Computed values

amorphous HfO2 on amorphous InGaZn4O7, Ga atom (bonded to 6 O at 1.89 to 2.29 Å; 3.3 Å from the defect's centre; 0.2 Å into the amorphous InGaZn4O7 from the interface) at an O vacancy with added NH (charge +6; 1.6 Å into the amorphous InGaZn4O7 from the interface) in a stack by HSE06 hybrid DFT (remark: one small model of the interface; includes a wider rearrangement of the stack; an unsure alignment; atoms move off their sites; the passivant doesn't stay bonded at the defect) -> ground-state IAO charge of Ga 0.97 e
pseudomorphic Al0.25Ga0.75N on GaN(0001), Ga atom (bonded to 1 H at 1.82 Å and 4 N at 1.97 to 2.03 Å; bonded to the added H; 1.6 Å into the GaN from the interface at the N face (000-1) of GaN) at interstitial H (charge -1; 2.3 Å into the GaN from the interface at the N face (000-1) of GaN) in a stack by HSE06 hybrid DFT (remark: one small model of the interface; the alloy is an ordered stand-in) -> ground-state IAO charge of Ga 0.83 e